Simulation summary

Calculations on monoclinic Si8TaW3 [C2/m] with rev-vdW-DF2 (remark: doubtful: it includes the strain energy of another functional's geometry) yield an energy of formation of -0.25 eV per atom.

With MACE-MPA-0 (machine-learned potential), we obtain for a neutral S vacancy (next to 1 Cu, 2 Ni and 1 S) in Ni3CuS8 [R-3] (24-atom cell, from the pure elements) a defect formation energy of 0.69 eV.

Calculations on rhombohedral Ag2Br6Cr [R-3] with r2SCAN+rVV10 yield a lattice constant a of 6.732 Å, a lattice constant c of 18.07 Å, a density of 5.248 g/cm³, a mean distance to the nearest neighbour of 2.575 Å and a mean spacing of the layers of 6.024 Å.

With GGA-PBEsol, we obtain for a Ni dopant on an Au site in rhombohedral AuRh3Y2 [R-3m] (site fraction 1/4) a density of states within about 0.4 eV of the Fermi level of 0.775 states/eV per atom.

With r2SCAN+D3(BJ), we obtain for monoclinic ordered GaTe0.5Se0.5 [P2/m] (remark: doubtful) a mean electron mass of 0.19 electron masses.

Calculations on the hexagonal CN2Nb2W(11-20) surface [P-6m2] (film thickness 7.3 Å) with r2SCAN meta-GGA yield a work function of 4.32 eV.

Calculations on a neutral Nb-on-Al antisite defect in trigonal Al2NbO9Sr3 [P-3m1] (45-atom simulation cell, with respect to the elemental phases) with GGA-PBEsol yield a defect formation energy of -3.34 eV.

Calculations on trigonal Mn2O6Pb [P-31m] with CHGNet 0.3.0 (machine-learned potential) (remark: not the ground state) yield a bulk modulus of 125 GPa.

Calculations on the neutral Ni vacancy (site 3 of 3) in tetragonal Bi8Ca4Ni3 [P-4m2] (simulation box of 30 atoms) with r2SCAN+rVV10 yield a density of states within about 0.4 eV of the Fermi level of 0.606 states/eV per atom.

Calculations on the monoclinic BiCl6CuTl(100) surface [C2] (film thickness 3.5 Å) with r2SCAN meta-GGA yield a surface energy of 0.19 J/m².

With BEEF-vdW, we obtain for the (001) surface of CaMgGe [P4/nmm] (14.6 Å film) an ionization potential of 2.43 eV.

With r2SCAN meta-GGA, we obtain for a (10-11)-oriented film of MoTa6 (approximately 8 Å thick, {653} in cubic notation) a density of states within about 0.2 eV of the Fermi level of 1.073 states/eV per atom.

With r2SCAN meta-GGA, we obtain for tetragonal CaCu2Sr2 [P4/mbm] a lattice constant a of 8.114 Å and a lattice constant c of 4.560 Å.

Calculations on a neutral Ag-on-Te antisite defect (4-fold site) in rhombohedral AgScTe2 [R3m] (simulation box of 28 atoms) with HSE06 hybrid DFT yield a calculated widest gap near the Fermi level of 1.272 eV and a calculated gap between filled and empty levels of 0.000 eV.

Calculations on monoclinic Co3Cu6NiPt2 [Cm] with r2SCAN meta-GGA yield a net moment of 0.55 μB per atom.

With r2SCAN meta-GGA, we obtain for Zn6S2SeTe3 [Cm] an energy of formation of -0.70 eV per atom.

With r2SCAN meta-GGA, we obtain for the neutral N vacancy (next to 5 Ti and 1 V) in triclinic N6Ti4VZr [P1] (36-atom simulation cell, with respect to the elemental phases) a defect formation energy of 2.89 eV.

Calculations on monoclinic N6Zn [C2] with HISS yield a calculated widest gap near the Fermi level of 5.960 eV and a calculated gap between filled and empty levels of 5.960 eV.

With HSE06 hybrid DFT, we obtain for the tetragonal Cu2Pt2Y(100) surface [I4/mmm] (film thickness 7.5 Å) a density of states within about 0.2 eV of the Fermi level of 0.222 states/eV per atom.

Calculations on MgRh2PdB [P2/m] with r2SCAN+SOC yield a density of states within about 0.4 eV of the Fermi level of 0.743 states/eV per atom.

Calculations on the orthorhombic BaO2Zn(010) surface [Pna21] (film thickness 11.0 Å) with r2SCAN meta-GGA yield a surface energy of 0.56 J/m².

Calculations on the (001) surface of CsAuSe2S [C2/c] (14.1 Å film) with DFT-LDA yield an electron affinity of 3.53 eV.

With r2SCAN meta-GGA, we obtain for neutral Cu in an interstitial position in trigonal IrO6PoRb [P312] (27-atom simulation cell, with respect to the elemental phases) (remark: doubtful) a defect formation energy of 1.51 eV.

Calculations on tetragonal Ga3In4Sb7 [I-4m2] with r2SCAN+D3(BJ)-ATM yield a calculated gap between filled and empty levels of 0.145 eV.